Computed values

Crystal, Symmetry, Method, Calculated band-gap energy [eV]
TaMoO5, C2/c, HSE06 hybrid DFT, 1.82
ZrSnO4, Cmmm, an optimally tuned hybrid with spin-orbit coupling, 4.57
W4Ta, I4/m, r2SCAN meta-GGA, 0.00
BiRb4AsI10O30, C2, r2SCANh, 4.19